Simulation summary

gaseous W(OSi(NH2)3)Cl4
functional: ωB97X-D3(BJ)
dipole moment: 5.22 D

YZn₁₂ in I4/mmm, r²SCAN geometry
functional: LAK + Boltzmann transport with a constant relaxation time
remark: the same calculation in r2SCAN missed its lab check on Hall coefficients for a constant mean free path; the mean Hall coefficient's sign depends on the scattering that is assumed
weak-field ordinary Hall coefficient at 295 K with the magnetic field along the a axis: -2.48 ×10⁻¹⁰ m³/C
ordinary weak-field Hall coefficient at 295 K with the field along the c axis (negative for electron-like carriers): 0.742 ×10⁻¹⁰ m³/C
ordinary R_H at 295 K (low-field limit, directional average, negative if electron-like): -1.41 ×10⁻¹⁰ m³/C